First-principles data

UBi2O6 in P-3m1, +3% biaxial strain in the (0001) plane, other dimensions held; DFT-HSE06; calculated lowest direct bandgap 3.301 eV; directionally averaged hole effective mass (harmonic mean) 2.077 m₀
ZrSnPtSe₆ in No. 156; SevenNet-0 (machine-learned potential) (remark: doubtful: it includes the strain energy of another functional's geometry); heat of formation -0.68 eV atom⁻¹
Co₅Al₆ in No. 71, under uniaxial strain of +1.6% in the [100] direction, other dimensions fixed; DFT-HSE06; calculated VBM–CBM gap 0.00 eV
PbGe₃SSe₃ in No. 8, uniaxial [010] strain of -0.75%; r2SCAN+rVV10; elastic strain energy 0.247 meV/atom; axial stress under uniaxial loading (tensile positive) -0.433 GPa
MnGe in P213, +3% uniaxial strain along [001]; DFT-HSE06; magnetization M 1.42 Bohr magnetons per atom [measured: unstrained MnGe (B20, P213): saturation moment per atom = 0.95 μB (in a saturating field, 5 K, approximate; field-induced technical saturation above about 13 T, helimagnet, magnetization curves)]
FeCo₂Sn in No. 123, (001) biaxial strain, ε = +1.6%; PBEsol+SOC; calculated VBM–CBM gap 0.00 eV
NbFe₃Te₄ in No. 215; PET-OMat-S (machine-learned potential); lowest optical phonon frequency at Γ (imaginary shown as negative) 23.25 cm^-1
CsKTeSe in No. 156, uniaxial [11-20] strain of -1.2%; DFT-r2SCAN; cell volume per atom 44.7 Å^3/atom
CsScH₂P₂O₈ in No. 14, uniaxial [100] strain of +3%; DFT-r2SCAN; elastic strain energy 3.232 meV/atom; axial stress under uniaxial loading (tensile positive) 2.737 GPa
Li₃GaH₆ in No. 12; PET-OMat-S (machine-learned potential); bulk modulus 37 GPa
KBiSTe in No. 160; DFT-HSE06; calculated lowest direct bandgap 2.074 eV
CdZnAsH in No. 166; DFT-HSE06; calculated VBM–CBM gap 0.63 eV
Ti2NiSi2 in P4/mbm; DFT-r2SCAN; density of states within about 0.2 eV of the Fermi energy 0.528 states/eV per atom
Ba₅AgZn₄ in No. 123; DFT-r2SCAN; heat of formation -0.17 eV atom⁻¹
β-silver bismuth selenide, pressurized to 1.5 GPa; M11; calculated lowest direct bandgap 5.462 eV; median photon energy of the optical transitions 7.082 eV
InAlO₃ in No. 161, (0001) biaxial strain, ε = -1%; DFT-PBEsol; calculated lowest direct bandgap 2.510 eV
Ir3Ga in Fm-3m; LDA (VWN); density of states within about 0.2 eV of the Fermi energy 1.920 states/eV per atom; Fermi-surface average of vF 1.872 10⁵ m/s; largest local magnetic moment (spin contribution) 0.000 Bohr magnetons
Ni₅AlSe₂ in No. 139, (001) biaxial strain, ε = +2.25%; DFT (LDA); R at 589 nm 59.59 %; n(589 nm) 2.717; extinction coefficient κ (λ = 589 nm) 3.616; n(193 nm) 1.766; extinction coefficient κ (λ = 193 nm) 1.605
InGaTeS in No. 6, ordered Pm structure with 0% unlike-atom pairs; r2SCAN+D3(BJ); energy per atom referenced to the Pm-ordered phase with 100% unlike pairs 9.924 meV/atom
BaAg₂GeSSe₃ in No. 8, uniaxial [100] strain of -2.25%; SevenNet-0 (machine-learned potential); elastic strain energy 0.719 meV/atom; axial stress under uniaxial loading (tensile positive) -0.395 GPa
Sr₂SnBr₈ in No. 12; DFT-HSE06; calculated lowest direct bandgap 2.017 eV; directionally averaged hole effective mass (harmonic mean) 0.930 m₀; median photon energy of the optical transitions 8.267 eV
MgSc₂Ni in No. 123; PET-OMat-S (machine-learned potential); lowest optical phonon frequency at Γ (imaginary shown as negative) 131.1 cm^-1
SnZrSe₂Te₂ in No. 8, (100) biaxial strain, ε = -3.6%; HSE06+D3(BJ); density of states within about 0.2 eV of the Fermi energy 0.161 states/eV per atom
FeNi₉Pd₂ in No. 123; DFT-PBEsol; density of states within about 0.4 eV of the Fermi energy 1.241 states/eV per atom; electron spin polarization in an energy window around EF -58.87 %; largest local magnetic moment (spin contribution) 2.800 Bohr magnetons